DFT results

CdInSSb [R3m, #160] | PBEsol (remark: without LO-TO splitting) | maximum zone-center phonon frequency (no LO-TO splitting): 268 1/cm